DFT results

1. MnMoP2 in P-3m1, cell parameters taken from CrMnP2: PBE mean distance to the nearest neighbour 2.282 Å, mean distance from the Mo site to its 6 nearest neighbours 2.410 Å
2. orthorhombic tricopper germanide, under +1.2% shear between [001] and [100]: PBEsol mean distance to the nearest neighbour 2.550 Å, shortest distance from Ge to its first shell of neighbours 2.551 Å, longest distance from Ge to its first shell of neighbours 2.646 Å
3. NiMoP2 in P-3m1, cell parameters taken from CrNiP2: PBEsol mean distance to the nearest neighbour 2.247 Å, mean distance from the Mo site to its 6 nearest neighbours 2.413 Å
4. IrCo in R-3m, +2.4% uniaxial strain along [0001], other dimensions held: PBEsol mean distance to the nearest neighbour 2.614 Å, shortest distance from Ir to its first shell of neighbours 2.614 Å, longest distance from Ir to its first shell of neighbours 2.633 Å
5. Sn5CdO6 in P4mm, cell parameters taken from MgSn5O6: rev-vdW-DF2 mean distance to the nearest neighbour 2.227 Å, mean distance from the Cd site to its 4 nearest neighbours 2.198 Å
6. chalcopyrite CGSe, uniaxial strain ∥ [001]: +1%, transverse dimensions constant: PBEsol mean distance to the nearest neighbour 2.402 Å, shortest distance from Ga to its first shell of neighbours 2.442 Å, longest distance from Ga to its first shell of neighbours 2.442 Å
7. hafnium zirconate in P2_1/m, under +2.25% shear between [100] and [010]: PBE mean distance to the nearest neighbour 2.066 Å, shortest distance from O to its first shell of neighbours 2.055 Å, longest distance from O to its first shell of neighbours 2.084 Å
8. SnCuAg2 in Pm, uniaxial strain ∥ [010]: +3.6%, transverse dimensions constant: PBE mean distance to the nearest neighbour 2.863 Å, shortest distance from Ag to its first shell of neighbours 2.829 Å, longest distance from Ag to its first shell of neighbours 3.154 Å
9. AlCu3 in P4/mmm, uniaxial strain ∥ [001]: -4.5%, transverse dimensions constant: PBE mean distance to the nearest neighbour 2.563 Å, shortest distance from Al to its first shell of neighbours 2.563 Å
10. Cr4Nb4CN3 in Amm2, under +2.25% shear between [100] and [010]: PBEsol mean distance to the nearest neighbour 2.039 Å, shortest distance from Nb to its first shell of neighbours 2.114 Å, longest distance from Nb to its first shell of neighbours 2.281 Å
11. GaInAs2 in R3m, cell parameters taken from InGaP2: PBE mean distance to the nearest neighbour 2.442 Å, mean distance from the As site to its 4 nearest neighbours 2.490 Å
12. BaCaRu2O6 in I-42m, on the lattice of SrCaRu2O6: LDA mean distance to the nearest neighbour 2.037 Å, mean distance from the Ba site to its 4 nearest neighbours 2.569 Å